Calculated properties

LAK ΔSCF on r2SCAN geometries predicts that a Ga atom (with a share of the trapped electrons; neighbours O at 1.89, 1.90 and 1.91 Å; nearest metal Zn at 2.49 Å; 3.44 Å from the defect) at interstitial H (charge -1; as a hydroxyl; nearest metals In at 2.5 Å, Zn at 2.6 Å, In at 2.8 Å, Zn at 2.8 Å and Zn at 2.8 Å) in amorphous InGaZnO4 of low density (4.75 g/cm³) (remark: not checked against measurements; a learned potential made the glass; metals trap two of the electrons, and in HSE06 such forms are almost never as stable as charge +1; includes a lasting rearrangement of the glass; without the cell's charged background, about 0.2 eV higher per unit of positive charge) has a Ga 2p XPS binding energy shift vs. the mean over Ga atoms in the defect-free film of -1.07 eV.